## Al2 Se1 Te1 (space group R3m)
r2SCAN+rVV10 results
net spin moment: 0.00 μB/atom

## Rb3Ag3P2 (space group R-3m), temperature: 600, doping: 19
r2SCAN's bands with HSE06's correction to the gap (with spin-orbit coupling) results
calculated band gap (+) or band overlap (−) with spin–orbit coupling: 1.97 eV

## perovskite CaRhO3, (1 0 0) facet
r2SCAN results
specific surface energy: 1.48 J/m²

## fergusonite LuNbO4
r2SCAN with independent particles and HSE06's gap, at long wavelengths results
long-wavelength birefringence in the independent-particle approximation: 0.119
index of refraction n(λ → ∞) at the independent-particle level: 2.13

## Cu1 Ir2 Si3 Sr2 (space group Amm2)
Eliashberg theory (on r2SCAN's linear response, with PBEsol's spin-orbit correction) results
Sommerfeld coefficient γ (r2SCAN, SOC-corrected where applicable): 9.37 mJ/(mol K²)
anisotropic Eliashberg Tc (r2SCAN, with any spin-orbit correction): 0.0 K
electron-phonon coupling strength: 0.30
Tc (isotropic Migdal–Eliashberg): 0.0 K
λ⟨ω²⟩ (r2SCAN, with any SOC correction): 211 meV²
logarithmic moment ω_log of the Eliashberg spectral function at the r2SCAN level, after any spin-orbit correction: 20.7 meV

## monoclinic Rb2MoO4
r2SCAN results
net spin moment: 0.00 μB/atom

## Na4Au3Al (space group I4/mcm)
r2SCAN results
G: 15 GPa
E-modulus: 40 GPa

## Bi2 Ca1 Mg1 Sr1 (space group Cmc2_1), temperature: 300, mass of: Sr, mass: 137.3
Boltzmann equation in r2SCAN+rVV10, with Sr's mass set to 137.3 results
relative coherence contribution to the lattice thermal conductivity at 300 K (BTE, r2SCAN, one element's mass changed): 5.76 %
Γ_4ph/Γ_total of heat-carrying phonons at 300 K (r2SCAN, BTE, mass of one element changed): 15.4 %
phonon mean free path at 50% cumulative lattice thermal conductivity at 300 K (BTE, r2SCAN, one element's mass changed): 24.3 nm
κL along a at 300 K (BTE, r2SCAN, one element's mass modified): 2.15 W m⁻¹ K⁻¹
b-axis lattice thermal conductivity at 300 K (BTE, r2SCAN) with the atomic mass of one element changed: 1.48 W m⁻¹ K⁻¹
κL along c at 300 K (r2SCAN BTE, mass of one atomic species changed): 1.00 W m⁻¹ K⁻¹

## Ge2 O6 Sn1 (space group P4_2/mnm)
r2SCAN+rVV10 results
density: 6.56 g/cc
decomposition energy (negative if stable): 35 meV atom⁻¹
cohesive energy per atom: 5.07 eV/atom

## Ga1 Ni6 Si1 (space group Fm-3m)
r2SCAN results
net spin moment: 0.16 μB/atom

## Bi2 Ge1 O5 (space group Cmc2_1)
HSE06 results
calculated band gap: 3.76 eV
expt.: Bi2 Ge1 O5 (orthorhombic, Cmc21): optical gap = 3.35 eV (powder, nanostructure, from absorption edge near 370 nm, nanosheet microflowers, UV-vis diffuse reflectance)

## Al2 Be1 N4 Si1 (space group I-42m)
Boltzmann equation in r2SCAN results
Wigner coherence term as a fraction of the total lattice thermal conductivity at 300 K (r2SCAN, Boltzmann transport): 0.29 %
ratio of maximum to minimum directional lattice thermal conductivity at 300 K from the Boltzmann transport equation with the r2SCAN functional: 1.16
minimum over directions of the r2SCAN lattice thermal conductivity (LTC) at 300 K: 102 W m⁻¹ K⁻¹
mean relative phonon linewidth at 300 K (BTE, r2SCAN): 0.25 %
directionally averaged lattice thermal conductivity κL at 300 K from the r2SCAN phonon BTE: 107.46 W m⁻¹ K⁻¹

## As2 O9 Zr2 (space group C2/m)
r2SCAN results
G: 41 GPa
E-modulus: 104 GPa

## Ge1 O4 Si1 (space group P3_121), temperature: 300
derived from AMSET without the carriers' screening of phonons (r2SCAN's bands fitted to HSE06's, with spin-orbit coupling), and from the phonons' Boltzmann equation (r2SCAN) results
peak n-type ZT at 600 K with the lattice thermal conductivity scaled from 300 K: 0.0401

## Ba1 Ni2 P3 (space group Cmcm)
anisotropic Eliashberg theory in r2SCAN results
anisotropic Eliashberg Tc (r2SCAN, with any spin-orbit correction): 0.1 K

## Cu2 Hg1 S1 Se3 Si1 (space group Cm)
r2SCAN results
electronic dielectric constant: 10.46
frequency of the lowest-lying optic mode at the zone centre: 34 cm^-1
highest phonon frequency at Γ with the non-analytical term correction: 481 cm^-1
polar coupling factor 1/ε(∞) − 1/ε(0): 0.0312

## Ba2 Cu2 S5 Th1 (space group C2/m), temperature: 300, mass of: Cu, mass: 250.0
Boltzmann equation in r2SCAN+rVV10, with Cu's mass set to 250 results
relative coherence contribution to the lattice thermal conductivity at 300 K (BTE, r2SCAN, one element's mass changed): 8.81 %
Γ_4ph/Γ_total of heat-carrying phonons at 300 K (r2SCAN, BTE, mass of one element changed): 9.3 %
phonon mean free path at 50% cumulative lattice thermal conductivity at 300 K (BTE, r2SCAN, one element's mass changed): 28.9 nm
κL along a at 300 K (BTE, r2SCAN, one element's mass modified): 1.09 W m⁻¹ K⁻¹
b-axis lattice thermal conductivity at 300 K (BTE, r2SCAN) with the atomic mass of one element changed: 1.76 W m⁻¹ K⁻¹
κL along c at 300 K (r2SCAN BTE, mass of one atomic species changed): 1.27 W m⁻¹ K⁻¹

## Ba1 O4 Sr3 (space group Pm-3m)
PBE0 results
remark: without LO-TO splitting
maximum zone-center phonon frequency (no LO-TO splitting): 305 cm^-1

## Cu1 La1 O1 S1 (space group P4/nmm)
r2SCAN results
G: 43 GPa
E-modulus: 112 GPa

## ZnZr6N4 (space group Cmcm)
r2SCAN results
G: 110 GPa
E-modulus: 277 GPa

## Pd1 Sm1 Sn1 (space group Pnma)
r2SCAN results
bandwidth of hyperbolic dispersion: 0.00 eV
chroma C*: 4
lightness index L*: 71
redness (a*): 2
color coordinate b*: 3
lowest plasma energy Ep over electric-field directions: 3.19 eV

## Ga1 Lu1 O4 Zn1 (space group P2/m)
r2SCANh results
calculated band gap: 3.58 eV

## YCu4Zn8 (space group I4/mmm)
r2SCAN results
cell volume per atom: 14.2 Å^3/atom

## Lu2 O7 Sn2 (space group Fd-3m)
r2SCAN results
κL along the highest-κ direction at 300 K (r2SCAN, BTE): 2.43 W m⁻¹ K⁻¹